Compound, Space group, Method, Largest atom-resolved magnetic moment [Bohr magnetons], Saturation magnetization [T], Absolute DOS spin polarization at EF [%], Energy of the lowest non-ferromagnetic order relative to the ferromagnetic state [meV per magnetic atom]
Ba6NiCd2, No. 87, DFT (r2SCAN), 0.18, 0.02, 6, 5.7
Ba6Zn5Ga5Si2, No. 187, DFT (r2SCAN), 0.05, 0.01, 26, 1